Simulation summary

An ordered monolayer of the thiol C6H6S (R-SH → RS* + H*, R = phenyl, H* on a surface anion) on pristine (110) surface of rutile TiO2 (5.23 × 10¹⁴ molecules/cm², 2 per cell) was studied in rev-vdW-DF2 (remark: sensitive to the slab's thickness; not every molecule is bonded to the surface; protons moved, so the layer isn't quite the equation's product), where its mean number of bonds to the surface equals 0.5 per molecule and its bond length from the molecule's S to the surface's Ti equals 2.44 Å.
Within rev-vdW-DF2, an ordered monolayer of the amine C6H7N (R-NH2 → RNH2*, R = phenyl) on bare AlN(10-10) (4.32 molecules per nm², 2 per cell) (remark: protons moved, so the layer isn't quite the equation's product) is found to have a mean number of bonds to the surface of 1.5 per molecule, a mean bond length from the molecule's N to the surface's Al of 1.88 Å and a bond length from the molecule's C to the surface's Al of 2.23 Å.